DFT-PBEsol run on Cl diffusion along the Σ3 (112)[1-10] symmetric tilt grain boundary in fcc Cu (remark: the same calculation in r2SCAN missed its lab check; may depend on the cell's width) finished: migration barrier of the pair of substitutional Cl and a vacancy on Cu sites (along [1-10]) = 0.85 eV